Computed values

[PBEsol on HSE06 geometries] zincblende Si0.5Ge0.5, Ge vacancy defect (VGe), an ordered alloy, charge -2, spin 1, about D2d symmetry (remark: a lower, rearranged state exists; the state is in doubt): N↑ − N↓ summed over all Ge atoms = 0.72 electrons, N↑ − N↓ summed over all Si atoms = 1.28 electrons